Simulation summary

clean (110) surface of InP, F atom (bonded to P of the surface) of reacted ClF3 (split into Cl (on In and P), 2 × F (on In) and F (on P)), surface coverage 0.68 nm⁻² | r²SCAN ΔSCF on r²SCAN+rVV10 geometries (remark: its lab check passed, but had no case like this; other products may be lower) | core-level F 1s binding energy (from the vacuum level of the adsorbate-free surface, calibrated to one measured line) 691.25 eV
wurtzite ZnO, complex of a Cu atom occupying a Zn lattice site and a Li atom occupying a Zn lattice site (Cu_Zn–Li_Zn), charge -1, spin 1/2, about Cs symmetry, nucleus: Zn with 4 O at 1.97 to 1.98 Å, 3.25 Å from the atom with the most spin, mean of 2 alike | r²SCAN on HSE06 geometries (remark: the isotropic part lacks core polarization) | isotropic ⁶⁷Zn hyperfine coupling a 0.48 MHz | axial ⁶⁷Zn hyperfine coupling b (A∥ = a + 2b) 0.56 MHz
insertion GeCl₄(g) + GeH₂(g) → GeH₂ClGeCl₃(g) | transition-state theory with Eckart tunneling on r²SCAN-D4//ωB97X-D3(BJ) (remark: the same calculation in ωB97M-V missed its lab check on rates; overstated, as the saddle lies below the reactants; may be far slower at low pressure) | log10 of the rate constant in cm³ molecule⁻¹ s⁻¹ (100 °C, high-pressure limit) -10.9 | log10 of the rate constant in cm³ molecule⁻¹ s⁻¹ (200 °C, high-pressure limit) -11.5 | log10 of the rate constant in cm³ molecule⁻¹ s⁻¹ (300 °C, high-pressure limit) -11.8 | log10 of the rate constant in cm³ molecule⁻¹ s⁻¹ (400 °C, high-pressure limit) -12.0
surface-chlorinated monoclinic HfO₂(1̄11), Cl coverage 2.3 terminal + 6.9 bridging per nm², one impact of a neutral 15 eV Ar atom, incidence angle 0° from the normal, aiming point displaced 0.1 Å from the centre of the widest gap between the outermost atoms, closest approach of the incident line 0.14 Å to O 0.6 Å down and 1.89 Å to Hf 0.1 Å down from the top, substrate temperature 0 K | r²SCAN molecular dynamics (remark: not checked against measurements; the total energy wasn't well conserved; one trajectory, not a mean) | kinetic energy of the reflected Ar 1.68 eV | share of its energy that the reflected Ar keeps 11.2 %
bismuth diffusion along the coincidence-site-lattice interface between rhodium (111) and titanium-terminated TiN(111), 16:13 coincidence cell, rotation angle 13.9°, TiN strained by -0.4% and -0.4% | RPBE (remark: the same calculation in r2SCAN missed its lab check; an idealized interface) | migration barrier of the pair of substitutional Bi and a vacancy on Rh sites (along [-101]) 1.81 eV | migration barrier of the pair of substitutional Bi and a vacancy on Rh sites (along [1-21]) 1.81 eV
clean Al(110) surface after addition of 4.4 Br/nm², recoil ejection of AlBr from the surface, T = 0 K, supercell area 0.90 nm², one trajectory following a 3.15 eV outward normal recoil of the whole AlBr species, with its Al atom 2.31 Å deeper than the topmost atom and 7 Al–Al bonds to the surface | r²SCAN molecular dynamics | force pulling the AlBr back (at 280.33 fs) 0.17 eV/Å | force pulling the AlBr back (at 381.62 fs) 0.00 eV/Å
zinc-blende GaP, Ta atom occupying a Ga lattice site (Ta_Ga), charge 0, spin 1, about Td symmetry, nucleus: Ga with 4 P at 2.36 Å, 7.72 Å from the atom with the most spin, mean of 12 alike | hybrid DFT (HSE06) (remark: the isotropic part lacks core polarization) | principal ⁶⁹Ga hyperfine value (smallest in size) 2.90 MHz | principal ⁶⁹Ga hyperfine value (middle in size) 2.90 MHz | principal ⁶⁹Ga hyperfine value (largest in size) 3.37 MHz
pristine (110) surface of rutile SnO₂, ordered monolayer of the carboxylic acid C13H26O2 (R-COOH → RCOO* + H*, R = dodecyl, H* on a surface anion), Γ = 3.11 molecules nm⁻², 2/cell | optB88-vdW on rev-vdW-DF2 geometries (remark: not checked against measurements; sensitive to the slab's thickness) | reaction energy per molecule (from the uncoated surface and the gas, negative if favourable) -3.74 eV
second transition state in the aqueous cleavage of the Ge-O bond of Ge(GeH3)2(OH)-OGeH3 (a cluster model of germanium's native oxide) by H3PO4, 3 further explicit waters, etchant at 1 mol/L, associative path; at this point: H transfer | ωB97M-V/SMD//B3LYP-D4 | Ge-O Wiberg bond order (bond to the leaving group) 0.63 | intrinsic atomic orbital charge on the central Ge 0.86 e | intrinsic atomic orbital charge on the leaving O -0.80 e
Cl loss from SiH₂Cl₂* to give SiH₂Cl* and Cl* on the Si-terminated (112) facet of tetragonal-phase WSi₂ already carrying 18.5 W adatoms per nm², supercell area of 1.24 nm² | rev-vdW-DF2 (remark: this method missed its lab check on clean surfaces' barriers; the surface itself rearranges; an adsorbed state may be short-lived; it may split as it lands; the layer is metastable; only an estimate, as no saddle converged; further bonds break past the saddle) | activation barrier from the adsorbed reactant 0.05 eV
Mo₂C (Pbcn, orthorhombic), Sc atom occupying a Mo lattice site (Sc_Mo) | DFT (r2SCAN) | Bader charge of Sc 1.54 e | magnetic moment of Sc 0 μB | relaxation volume 3.4 Å³ | shortest Sc-C distance 2.18 Å
OsAl (Pm-3m), Ar trapped at a vacancy of Al | r²SCAN+rVV10 on rescaled r²SCAN geometries (remark: not checked against measurements; the small cell strains the interstitial, raising its energy; the lone vacancy reconstructs, with one Os atom moved from its own site to a site of Al) | log10 of the vacancies per host atom needed to trap half of the Ar (100 °C) -86.2 | log10 of the vacancies per host atom needed to trap half of the Ar (400 °C) -47.6 | log10 of the vacancies per host atom needed to trap half of the Ar (800 °C) -29.7
a-In-Ga-O (cation ratio In:Ga = 2:1), O atom (neighbours Ga at 1.86 Å (which has 5 O), Ga at 1.87 Å (6 O), In at 2.15 Å (6 O)), quenched structure 4, no defects, broadening of 1 eV, energy axis shifted so the ZnO peak matches experiment | LAK with a full core hole on r²SCAN geometries (remark: such values missed their lab check; a learned potential made the glass) | onset of the O K-edge absorption (where the cross-section reaches 0.25 Mb) 532.04 eV | centroid of the O K-edge absorption (over 528 to 548 eV) 539.10 eV | peak energy of the O K-edge absorption (1st of 2 peaks) 533.7 eV | peak energy of the O K-edge absorption (2nd of 2 peaks) 541.4 eV
intermediate 2 of the SiH₂(GeH₃)-GeH₃ + OH⁻ reaction in water (Si–Ge scission, cluster model of SiGe), 1 further explicit water, etchant at 1 mol/L, associative path; at this point: with the bond broken and a new group on the center | ωB97M-V/SMD//B3LYP-D4 | intrinsic atomic orbital charge on the central Si 0.90 e | intrinsic atomic orbital charge on the leaving Ge -0.41 e | Si-O Wiberg bond order (new bond) 0.77
amorphous SiO2 with 4.1 F per nm², ligand transfer F* + HBr → Br* + HF, which hands Br to a top Si atom (originally bonded to 3 O and 1 F), 1.45 nm² cell | transition-state theory on r²SCAN+rVV10 (remark: this method missed its lab check on barriers; one patch of a glass that a learned potential made; the surface is metastable, as it has a lower form) | log10 of the rate of crossing the barrier in s⁻¹ (from the gas at 1 Torr, per free site, 150 °C) -16.4 | log10 of the rate of crossing the barrier in s⁻¹ (from the gas at 1 Torr, per free site, 250 °C) -12.8 | log10 of the rate of crossing the barrier in s⁻¹ (from the gas at 1 Torr, per free site, 350 °C) -10.3 | log10 of the rate constant of crossing the barrier in s⁻¹ (from the adsorbed state, 150 °C) -11.0 | log10 of the rate constant of crossing the barrier in s⁻¹ (from the adsorbed state, 250 °C) -6.7 | log10 of the rate constant of crossing the barrier in s⁻¹ (from the adsorbed state, 350 °C) -3.8
wurtzite GaN (P63mc), Li on Ga's site next to interstitial F, net spin 1 μB at charge -2 and 0 μB at charge -3 | hybrid DFT (HSE06) (remark: the pair isn't bound at some charges; such values missed their lab check) | emission width at 0 K (hole capture at charge -3) 0.44 eV
non-crystalline In–Ga–Zn oxide with [In]:[Ga]:[Zn] = 5:1:6, In atom (bonded to 6 O at 2.07 to 2.35 Å), undefected host, quenched structure no. 5 | DFT (r2SCAN) (remark: such values missed their lab check, which had only other elements; a learned potential made the glass) | quadrupole coupling C_Q of ¹¹⁵In -209 MHz | field-gradient asymmetry η 0.62
gas-phase dissociative electron attachment e⁻ + CoCp(CO)(CNMe) → CoCp(CNMe)⁻ + CO, CNMe: methyl isocyanide | r²SCAN-D4//ωB97X-D3(BJ) (remark: not checked against measurements; the double hybrid and the other functionals disagree) | thermochemical threshold energy at 0 K 1.24 eV
aqueous Ge-Si scission with HF as the etching species (GeH₂(SiH₃)-SiH₃ cluster for SiGe), 2 extra explicit H2O, [etchant] = 1 M, direct route, no adduct | PBE0-D3(BJ)/SMD//B3LYP-D4 (remark: this method missed its lab check; ωB97M-V's barriers for Ge and SiGe are far above those from measured etch rates) | Gibbs energy barrier at 25 °C (largest rise from the reactants or any minimum reached first) 187.4 kJ/mol | log10 of the Eyring rate per bond in s⁻¹ (25 °C, 1 mol/L of etchant) -20.0
aqueous cleavage of the Hf-O bond of Hf(OH)3-OAl(OH)2(H2O) (a cluster model of doped or mixed HfO2) by water, hydrolyzed in pure water, 3 more waters included explicitly | PBE0-D3(BJ)/SMD//B3LYP-D4 (remark: this method missed its lab check; the metal has fewer neighbors than in many solids, so may react far more easily than its film; the metal may hold too few waters; ωB97M-V's barriers on metals are below measured ones; forms with a further bridge, which can be much lower, were left out) | Gibbs energy barrier at 25 °C (largest rise from the reactants or any minimum reached first) 57.0 kJ/mol | log10 of the Eyring rate per bond in s⁻¹ (25 °C, in pure water) 2.8
the aqueous conversion of [Hg(C2H3O2)2(H2O)2] (distorted seesaw, singlet, ligand bound by 2 carboxyl O) to [Hg(C2H3O2)2(H2O)] (T-shaped, singlet, ligand bound by 2 carboxyl O), balanced by liquid water; ligand, in any protonation state: acetate | LC-ωPBE-D3(BJ)/SMD//B3LYP-D4 with no outer waters (remark: not checked against measurements) | standard Gibbs energy change at 25 °C -11.6 kJ/mol
amorphous In₂O₃, In atom (bonded to 6 O; to 5 O without the defect; 2.38 Å from the defect) at interstitial H (charge -1; as a hydroxyl; nearest metals In at 2.4 Å, In at 2.6 Å, In at 2.6 Å, In at 2.9 Å and In at 2.9 Å) | LAK on r²SCAN geometries (remark: such values missed their lab check, which had only other elements; a learned potential made the glass; it may ionize in a larger cell; metals trap two of the electrons, and in HSE06 such forms are almost never as stable as charge +1; includes a lasting rearrangement of the glass) | quadrupole coupling C_Q of ¹¹⁵In 293 MHz
α-AlF₃(112̄0), reaction Al* + 3 F* + 2 HI(g) → Al vacancy + AlFI2(g) + 2 HF(g) at a top Al atom (originally bonded to 5 F), 1.39 nm² supercell | rev-vdW-DF2//r²SCAN+rVV10 (remark: r2SCAN+rVV10 missed its lab check on which materials etch) | overall reaction energy per atom removed 4.21 eV
cubic Sc2O3 (Ia-3), N on O's site, charge +4, C1 symmetry, local vibrational mode: the 2nd highest of 2, an asymmetric O-N-O stretch | DFT (r2SCAN) (remark: its lab check passed, but had no case like this) | harmonic wavenumber 947 cm-1 | harmonic wavenumber (¹⁵N in place of ¹⁴N at the defect's N) 928 cm-1
elementary step Si₃H₈* → SiH₃SiHSiH₃* + H* on the F-precovered (5.1 per nm²) Si-terminated PtSi(011) surface, axes b < a < c, supercell area of 1.58 nm² | rev-vdW-DF2 (remark: this method missed its lab check on clean surfaces' barriers; any barrier to entering the layer is left out) | energy of the transition state relative to the gas-phase reactant -0.15 eV
ZrSi₂ (Cmcm, orthorhombic), vacancy-mediated Be diffusion, on Si's site, paired with a Si vacancy, axes c < a < b | DFT (r2SCAN) (remark: this method missed its lab check) | activation energy of diffusion at a fixed vacancy concentration 1.62 eV
dissociation of adsorbed HCOOH into adsorbed CHOH and O on the Ir(211) surface precovered with 1.6 MeCp ligands per nm², supercell area of 1.82 nm² | RPBE//rev-vdW-DF2 (remark: not checked against measurements) | reaction energy (each species adsorbed separately) -0.61 eV
dual cation-doped m-HfO₂ (P21/c) with Al on 3.12% and Y on 3.12% of cation sites and charge-compensating vacancies on 1.56% of O sites, 0 GPa, Hf₃₀AlYO₆₃ quasirandom supercell, single configuration | HSE06 on r²SCAN+rVV10 geometries (remark: not checked against measurements) | energy relative to the polar Pca21 phase -62.8 meV per formula unit
ZrB₂ (P6/mmm, hexagonal), Zn dissolved, chemical potentials bounded by the elemental phases or spontaneous vacancy formation, competing compounds not considered | RPBE on r²SCAN geometries (remark: the same calculation in r2SCAN missed its lab check; may not be converged with the cell's size; this route is in doubt) | equilibrium activation energy of diffusion by Zr vacancies, from its most stable site (Zr-rich) 12.49 eV | equilibrium activation energy of diffusion by Zr vacancies, from its most stable site (B-rich) 6.51 eV
diamond cubic Si (Fd3̄m, cubic), complex of a substitutional Au dopant and a substitutional Se dopant (Au_Si–Se_Si), total magnetic moment 2 μB for q = +1 and 1 μB for q = 0 | HISS (remark: the spin is unsure; such values missed their lab check) | emission width at 0 K (electron capture at charge +1) 0.11 eV | emission width at 0 K (hole capture at charge 0) 0.13 eV
RuAl(110) with 1.0 F per nm² on its terrace, etch step *Ru + *F → RuF(g) (the Ru is an adatom, and takes F from the terrace), 1.00 nm² cell | rev-vdW-DF2//r²SCAN+rVV10 (remark: not checked against measurements; its electronic state is in doubt; r2SCAN+rVV10's magnetism here may be an artefact) | reaction energy (to the adsorbed products, before desorption) -0.33 eV
gas-phase dissociative ionization e⁻ + NiCl2(OMe2) → NiCl2 + Me2O⁺ + 2 e⁻ | CCSD(T)//ωB97X-D3(BJ) (remark: not checked against measurements) | thermochemical threshold energy at 0 K 10.92 eV